r2SCAN gives cubic CsInF3 (Fm-3m, No. 225) a density of 4.88 g/cm³, an energy above competing phases of 43 meV/atom and a cohesive energy of 3.87 eV/atom.
r2SCAN+rVV10 gives triclinic MoIBr3 (P-1, No. 2) a net magnetic moment of 0.00 μB per atom.
r2SCAN gives cubic CdNi3O4 (Pm-3n, No. 223) a calculated band gap of 0.00 eV.
r2SCAN predicts that rhombohedral LiRhF6 (R-3, No. 148) has a density of 3.87 g/cm³, an energy above competing phases of -27 meV/atom and a cohesive energy of 3.55 eV/atom.
r2SCAN+rVV10 predicts that orthorhombic RbTl2NbO4 (Imm2, No. 44) has a shear modulus of 9 GPa and a Young's modulus of 24 GPa.
r2SCAN predicts that LaGdMoO6 (C222) has a volume of 14.2 Å³ per atom.
r2SCAN gives triclinic MnCrO3 (P-1, No. 2) a volume of 9.9 Å³ per atom.
r2SCAN predicts that trigonal YNpIr3In (P-3m1, No. 164) has a formation energy of -0.69 eV per atom.